Simulation summary

Formula  System  Functional  Remark  Equilibrium charge state at EF = E_VBM of Si [e]  Thermodynamically stable charge state for EF at the Si CBM [e]
H interstitial near the interfaces of a HfO2/SiO2/Si(001) gate stack  a-HfO2 region, 1.3 Å from interface 3 (second interface of SiO2 with HfO2), 1×O at q = +1, 2×Hf at q = -1  HISS  one site in one model; shallow levels aren't counted; includes a wider rearrangement of the stack  1  -1
an O vacancy with added Cl near the interface of SiO2 on Si(001) (model 2)  0.8 Å into the Si from interface 1  HSE06  one site in one model; shallow levels aren't counted; the passivant doesn't stay bonded at the defect  1  -1